DFT results

Within DFT (PBEsol), B substituting for Zn (site 2 of 3) in 6H-ZnS (1 in 18) (remark: doubtful) is found to have a net μ_spin per cell of 0.373 Bohr magnetons and a largest local magnetic moment (spin contribution) of 0.030 Bohr magnetons. K2AsOF5 (I4mm) was studied in DFT (r2SCAN), where its bulk modulus B equals 23 GPa. The O_C defect in TiTaC2 (titanium tantalum carbide) (I41/amd) (1 out of 16) was studied in hybrid DFT (HSE06) (remark: doubtful: it includes the strain energy of another functional's geometry), where its energy of substitution equals -2.8 eV. The As_Te defect (site 2 of 2) in Ga8Te2Se5S (P1) (1 out of 4) was studied in HSE06+D3(BJ) (remark: doubtful: it includes the strain energy of another functional's geometry), where its energy of substitution equals 1.0 eV. PtPdNi2Si2 (platinum palladium nickel silicide) (P4mm) was studied in vdW-DF-C09, where its near-Fermi-level density of states (DOS, window half-width ≈ 0.4 eV) equals 0.209 states/eV per atom. ordered Sn2.5Si0.5N4 (R-3m) was studied in SOGGA, where its harmonic average of the effective mass of holes over crystal directions equals 0.769 mₑ, its highest Γ-point phonon frequency of the simulation cell equals 766.3 1/cm and its ΔE_mix vs. Fd-3m Si3N4 and Fd-3m Sn3N4 equals 80.20 meV/atom. Within hybrid DFT (HSE06), ordered CoAl0.5Ga1.5 (Pn-3m) is found to have a near-Fermi-level density of states (DOS, window half-width ≈ 0.4 eV) of 0.434 states/eV per atom. AgPS (Pnma) was studied in MS-B86bl (remark: doubtful: it includes the strain energy of another functional's geometry), where its formation energy per atom equals 0.0 eV atom⁻¹.